Task: estimate the DFT-PBEsol result for AuSn4Sb3 (space group Pmn21).
Answer: bulk modulus 42 GPa

Task: estimate the DFT-PBEsol result for the (001) surface of B19 VPt (space group Pmma) (19.0 Å film).
Answer: work function 5.13 eV

Task: estimate the rVV10 result for a neutral Hf vacancy in HfTiSnS6 (space group P3m1) (36-atom cell) (remark: doubtful: the moment doesn't fit the electron count, so bands are partly filled on this k-mesh).
Answer: computed gap between filled and empty levels 0.000 eV

Task: estimate the DFT-HSE06 result for I replacing Se (next to 1 Nb and 2 Zr) in a sheet of Zr2NbSe6 (1 out of 18) (remark: doubtful).
Answer: work function 4.93 eV

Q: What does WC give for Al replacing Sn in SnWO5 (space group C2) (1 out of 4)?
A: The computed widest gap near the Fermi level is 2.057 eV and the computed gap between filled and empty levels is 0.092 eV.

Q: What does DFT-PBEsol give for a neutral vacancy on the Cs sublattice in CsRhSe2 (space group P-3m1) (relative to the pure elements, supercell of 36 atoms)?
A: The formation energy is 1.26 eV.

Task: estimate the OFR2 result for a neutral Ni antisite on the Si site (site 7 of 8) in Ti6PtNiSi8 (space group Pm) (relative to the pure elements, supercell of 32 atoms) (remark: doubtful: it includes the strain energy of another functional's geometry).
Answer: formation energy -0.15 eV

Q: What does SG4 give for the (1 0 0) surface of PdTl2Br2Cl4 (space group I4/mmm) (10.4 Å slab)?
A: The ionization potential is 6.74 eV.